free-standing (-111) slab of monoclinic (P21/c) Hf0.5Zr0.5O2 with 6 cation layers, Hf and Zr in alternate planes, bare, doped with 1 Ce for Hf per 44 Å² cell, dopants in the second cation layer by LDA on r2SCAN+rVV10 geometries (remark: the same calculation in r2SCAN+rVV10 missed its lab check) => segregation energy of cerium relative to the middle of the film, negative if favourable -0.038 eV per Ce